DFT results

Ru<sub>2</sub>IrNiSi<sub>8</sub> (ruthenium iridium nickel silicide) (P2/m), -1% biaxial strain in the (001) plane / r2SCAN / density of states within about 0.4 eV of the Fermi level 0.386 states/eV per atom / energy relative to the unstrained cell 1.179 meV/atom / mean in-plane stress, positive in tension -1.065 GPa